First-principles data

Formula  Symmetry  System  Functional  Result
ordered LiBa₀.₅Sr₀.₅Sb  #194  -  r²SCAN+rVV10  electron effective mass m* 0.69 mₑ
Cd3SiO5  P-43m  -  r²SCAN  volume per atom 12.9 A^3/atom
Pd₃Mg₂Li₄Si₃  #156  -  r²SCAN, for the best-conducting or the mean polarisation  lowest plasmon energy (best-conducting or mean polarization) 2.43 eV
BiSn₂Ca  #123  wavelength: 633, thickness: 10  PBE, for the best-conducting or the mean polarisation  lowest plasmon energy (best-conducting or mean polarization) 12.18 eV
Rb3(CO3)F  R-3c  -  r²SCAN  magnetic moment 0.00 μB/atom
Ge₃Si₂O₉  #5  -  r²SCAN+rVV10  volume per atom 14.5 A^3/atom
Na₆Te₅  #166  gap: HSE06, wavelength: 589, thickness: 500  r²SCAN  theoretical Kane parameter Ep for the transition across the lowest direct bandgap 0.05 eV
La4BC5  P2/m  -  r²SCAN  volume per atom 17.1 A^3/atom